{"formula": "V2CoPt8", "sg": "C2/m", "xc": "r²SCAN", "volume [Å3/atom]": 14.6}
{"formula": "Zr3IrCu2Al3", "sg": "P-62m", "xc": "r²SCAN", "volume [Å3/atom]": 16.9}
{"formula": "Mn21Si2C6", "sg": "R3", "xc": "r²SCAN", "volume [Å3/atom]": 10.4}
{"formula": "Cs4BaPu3O12", "sg": "R-3", "xc": "r2SCAN+U", "volume [Å3/atom]": 18.3}